Calculated properties

ErCoGe [P-62m] (j: 1.0, double counting: fixed, bands: r2scan, kelvin: 600) was studied in r²SCAN+DMFT at 600 K with J = 1 eV and a fixed double counting, where its resistivity change with the assumed scattering rate scaled by 0.1 equals 53 %. Within r2SCAN meta-GGA, the (11-20) surface of NaTa3Ir3CuSnGeSb2 [R3m] is found to have a specific surface energy of 1.8 J/m^2. Within HSE06 hybrid DFT, Zn3TeS2 [Cc] is found to have a calculated minimum direct band gap of 2.58 eV. a (10-14)-oriented silver tantalate surface [R-3c] was studied in r2SCAN meta-GGA, where its specific surface energy equals 1.0 J/m^2. a (110)-oriented Zn2TiGeN4 surface [I-4] was studied in r2SCAN meta-GGA, where its specific surface energy equals 1.9 J/m^2. WTe [P63/m] was studied in HSE06 hybrid DFT, where its calculated band gap Eg equals 0.0 eV. ZnIn3Pb3 [P4/nmm] was studied in r2SCAN meta-GGA, where its total magnetic moment per atom equals 0.0 μ_B/atom. ScIr3Te2 [P-3m1] was studied in r²SCAN+D4, where its total magnetic moment per atom equals 0.0 μ_B/atom. Within r2SCAN meta-GGA, Sr2OBr2 [Ibam] is found to have an energy separation to the next conduction band at the CBM of 1.62 eV, a smallest energy separation to the next band among states near the valence band maximum of 0.06 eV, a lowest hole effective mass in any crystal direction of 1.72 mₑ, a magnitude of the exchange splitting of the valence band edge of 0.00 eV and a splitting between the top two valence bands at the VBM of 0.22 eV. Within r2SCAN meta-GGA, iron tetranitride [P-1] is found to have a calculated band gap Eg of 0.0 eV. Ag2MgSiTe4 [I-4] (temperature: 300) was studied in Boltzmann equation in PET-MAD, on a structure that the potential relaxed and DFT didn't, where its κC/(κP + κC) at 300 K (phonon BTE, ML potential) equals 5.59 %, its four-phonon scattering rate normalized to the total rate for heat-carrying phonons at 300 K (BTE with MLP force constants) equals 18.3 %, its mean free path above which phonons carry half of the heat at 300 K (Boltzmann transport, machine-learned potential) equals 54.7 nm, its κph(300 K) along a from Boltzmann transport with a machine-learned force field equals 1.33 W/(m K), its κL along b at 300 K (BTE, MLIP) equals 1.33 W/(m K) and its MLIP-based BTE lattice thermal conductivity along c at 300 K equals 1.42 W/(m K). Within linear response in PBEsol, Mg2TiB6 [P6/mmm] is found to have an EPC constant λ of 0.37. Within DD-RSH-CAM with spin-orbit coupling, Cu2B2SeS3 [C2] is found to have a calculated band gap Eg of 2.9 eV. tripotassium nonachloroditungstate [P63/m] was studied in r²SCAN+U+rVV10, where its D_calc equals 3.64 g/cc and its decomposition energy (negative if stable) equals -17 meV per atom. Within HSE06, with r²SCAN's spin-orbit correction, MgSnSbAs [I212121] (wavelength: 850, thickness: 1000, diameter: 20, bias: 1, gap: HSE06, bands: hse06, electron mobility: 4241, hole mobility: 324) (remark: with an input set by hand) is found to have a calculated photodiode band gap of 0.75 eV. Within r²SCAN+U, AlTiO3 [C2] is found to have an E_f of -3.2 eV atom⁻¹.